{"formula": "NaCdP", "sg": "P63mc", "xc": "PBEsol", "elastic stiffness constant C44 [GPa]": 6.89, "ν_VRH": 0.282, "speed of sound (longitudinal, polycrystalline) [km s⁻¹]": 3.855, "S-wave velocity of the polycrystalline material [km s⁻¹]": 2.124, "elastic Debye temperature θD [K]": 240.9}
{"formula": "Nb4BPSe2", "sg": "P-3m1, #164", "xc": "SevenNet-l3i5 (machine-learned potential)", "remark": "doubtful: it relaxed to a cell whose proportions differ from the given one's by over 8%", "elastic stiffness constant C44 [GPa]": 50.15}
{"formula": "ordered HgS0.5Te0.5", "sg": "P-4m2, #115", "case": "on the lattice of Cd2STe", "xc": "PET-OMat-S (machine-learned potential)", "elastic stiffness constant C44 [GPa]": 10.23, "ν_VRH": 0.396, "speed of sound (longitudinal, polycrystalline) [km s⁻¹]": 2.793, "S-wave velocity of the polycrystalline material [km s⁻¹]": 1.158, "elastic Debye temperature θD [K]": 124.2}
{"formula": "B4AlNAs4", "sg": "R3m, #160", "xc": "SevenNet-0 (machine-learned potential)", "elastic stiffness constant C44 [GPa]": 49.91, "ν_VRH": 0.310, "speed of sound (longitudinal, polycrystalline) [km s⁻¹]": 6.627, "S-wave velocity of the polycrystalline material [km s⁻¹]": 3.480, "elastic Debye temperature θD [K]": 488.4}
{"formula": "Rh", "sg": "Fm-3m", "xc": "PBE", "elastic stiffness constant C44 [GPa]": 188.1, "lab value": "C44 184 GPa (single crystal)"}
{"formula": "Cd5HgS3Se3", "sg": "P3m1", "xc": "Stillinger-Weber (force field)", "elastic stiffness constant C44 [GPa]": 30.22, "ν_VRH": 0.258, "speed of sound (longitudinal, polycrystalline) [km s⁻¹]": 4.194, "S-wave velocity of the polycrystalline material [km s⁻¹]": 2.396, "elastic Debye temperature θD [K]": 266.5}
{"formula": "Sr2PbTiO6", "sg": "P4mm, #99", "xc": "SevenNet-l3i5 (machine-learned potential)", "elastic stiffness constant C44 [GPa]": 33.28, "ν_VRH": 0.282, "speed of sound (longitudinal, polycrystalline) [km s⁻¹]": 4.081, "S-wave velocity of the polycrystalline material [km s⁻¹]": 2.249, "elastic Debye temperature θD [K]": 302.2}
{"formula": "PbSi5C6", "sg": "P31m, #157", "xc": "PET-OMAD-S+D3(BJ) (machine-learned potential)", "elastic stiffness constant C44 [GPa]": 125.2, "ν_VRH": 0.200, "speed of sound (longitudinal, polycrystalline) [km s⁻¹]": 8.805, "S-wave velocity of the polycrystalline material [km s⁻¹]": 5.391, "elastic Debye temperature θD [K]": 792.7}
{"formula": "LuTaO4", "sg": "I-4m2, #119", "xc": "MACE-MPA-0 (machine-learned potential)", "elastic stiffness constant C44 [GPa]": 31.11, "ν_VRH": 0.369}
{"formula": "Al3V3As8", "sg": "R3, #146", "xc": "PET-OMat-S (machine-learned potential)", "elastic stiffness constant C44 [GPa]": 13.96}
{"formula": "ordered AlP0.25As0.75", "sg": "R3m, #160", "xc": "PET-OMAD-S (machine-learned potential)", "elastic stiffness constant C44 [GPa]": 32.86, "ν_VRH": 0.276, "empirical-model Hv [GPa]": 5.647, "speed of sound (longitudinal, polycrystalline) [km s⁻¹]": 5.968, "S-wave velocity of the polycrystalline material [km s⁻¹]": 3.320, "elastic Debye temperature θD [K]": 391.4}
{"formula": "MgCdSn2O6", "sg": "R3, #146", "xc": "MACE-MPA-0 (machine-learned potential)", "elastic stiffness constant C44 [GPa]": 42.42, "ν_VRH": 0.316, "speed of sound (longitudinal, polycrystalline) [km s⁻¹]": 5.794, "S-wave velocity of the polycrystalline material [km s⁻¹]": 3.009, "elastic Debye temperature θD [K]": 431.8}
{"formula": "Ta4InAlC2", "sg": "P-6m2", "xc": "PET-OMat-S (machine-learned potential)", "elastic stiffness constant C44 [GPa]": 123.3}
{"formula": "ordered Al0.5Ga0.5Bi", "sg": "P3m1, #156", "xc": "PET-OMat-S (machine-learned potential)", "elastic stiffness constant C44 [GPa]": 16.64, "ν_VRH": 0.267, "speed of sound (longitudinal, polycrystalline) [km s⁻¹]": 3.132, "S-wave velocity of the polycrystalline material [km s⁻¹]": 1.766, "elastic Debye temperature θD [K]": 180.9}
{"formula": "LiZn", "sg": "Pm-3m, #221", "xc": "PET-OMat-S (machine-learned potential)", "elastic stiffness constant C44 [GPa]": 43.28, "ν_VRH": 0.280}
{"formula": "Cd4Zn3SeTe6", "sg": "R3m, #160", "xc": "Stillinger-Weber (force field)", "elastic stiffness constant C44 [GPa]": 18.12}
{"formula": "ZnSnO2", "sg": "I4mm", "xc": "LDA", "elastic stiffness constant C44 [GPa]": 21.79}
{"formula": "ordered Sn0.5Ge0.25Si0.25", "sg": "P-4m2, #115", "xc": "GFN1-xTB (tight binding)", "elastic stiffness constant C44 [GPa]": 19.24, "ν_VRH": 0.388, "empirical-model Hv [GPa]": 2.393, "speed of sound (longitudinal, polycrystalline) [km s⁻¹]": 4.157, "S-wave velocity of the polycrystalline material [km s⁻¹]": 1.776, "elastic Debye temperature θD [K]": 196.9}
{"formula": "Fe6PtPd", "sg": "P4/mmm, #123", "xc": "EAM (force field)", "elastic stiffness constant C44 [GPa]": 82.72, "ν_VRH": 0.368, "speed of sound (longitudinal, polycrystalline) [km s⁻¹]": 4.371, "S-wave velocity of the polycrystalline material [km s⁻¹]": 1.996, "elastic Debye temperature θD [K]": 290.2}
{"formula": "ordered Hg0.5Zn0.5Se", "sg": "P3m1, #156", "xc": "MACE-MPA-0+D3(BJ) (machine-learned potential)", "elastic stiffness constant C44 [GPa]": 11.84}
{"formula": "Cu2InGaO4", "sg": "P-3m1, #164", "xc": "PBE", "elastic stiffness constant C44 [GPa]": 23.21, "ν_VRH": 0.356, "speed of sound (longitudinal, polycrystalline) [km s⁻¹]": 5.474, "S-wave velocity of the polycrystalline material [km s⁻¹]": 2.587, "elastic Debye temperature θD [K]": 368.4}
{"formula": "Al3PAs2", "sg": "I-4m2, #119", "xc": "PET-OMat-S (machine-learned potential)", "elastic stiffness constant C44 [GPa]": 53.11, "ν_VRH": 0.258, "empirical-model Hv [GPa]": 6.257, "speed of sound (longitudinal, polycrystalline) [km s⁻¹]": 6.297, "S-wave velocity of the polycrystalline material [km s⁻¹]": 3.596, "elastic Debye temperature θD [K]": 420.7}
{"formula": "In5PAs2Sb2", "sg": "R3m, #160", "xc": "PET-OMat-S (machine-learned potential)", "elastic stiffness constant C44 [GPa]": 17.93}
{"formula": "LiBiO3", "sg": "R-3c", "xc": "MACE-MPA-0 (machine-learned potential)", "elastic stiffness constant C44 [GPa]": 55.77}